formula	space group	method	magnetic moment per atom [μ_B/atom]
Rb$_2$U$_2$S$_5$	Cmce, orthorhombic	r2SCAN+rVV10	0.00
PaU3S4	R-3m	DFT (r2SCAN)	1.10